{"compound": "Sr2FeWO6 (SFWO)", "space_group": "P-1, triclinic", "method": "r2SCAN+U", "separation of the two highest valence bands in the VBM spin channel [eV]": 0.02}
{"compound": "La2MnO5", "space_group": "P21/c", "method": "r2SCAN+U", "separation of the two highest valence bands in the VBM spin channel [eV]": 0.01}
{"compound": "Nb2MoO6", "space_group": "P2/c, monoclinic", "method": "r2SCAN+U", "separation of the two highest valence bands in the VBM spin channel [eV]": 0.01}
{"compound": "Ba3Mn2PtO9", "space_group": "R-3m, rhombohedral", "method": "r2SCAN+U", "separation of the two highest valence bands in the VBM spin channel [eV]": 0.00}